When L13 Pt₃Cu is calculated with r²SCAN, the calculated band gap is 0.00 eV.
When BaIr₂Ge₂ [P2₁/c] is calculated with r²SCAN+rVV10, the magnetic moment is 0.00 μB/atom.
When C in Al20Ga22In6N48 is calculated with VASP (PBEsol, Makov-Payne), the (+/−) depth is -0.528 eV and the correlation energy U is 1.12 eV.
We ran r²SCAN on rubidium hexafluoroantimonate [R-3] and found that its density is 4.14 g/cm³, its energy above competing phases is -272 meV/atom and its cohesive energy is 3.86 eV/atom.